Computed values

Cl-adsorbed Ir(100) (θ = 13.6 Cl/nm², initially adsorbate-free surface), surface unit cell of 1.18 nm²
functional: r2SCAN+rVV10
remark: a rebuilt layer, which a real surface needn't reach; from a provisional projection
mean ICOHP of the intact Ir–Ir back bonds before modification, for surface Ir bonded to 1 Cl of the added atoms: -1.61 eV
avg. ICOHP (Ir–Ir back bonds, intact), after modification, surface Ir bound to 1 added Cl: -1.59 eV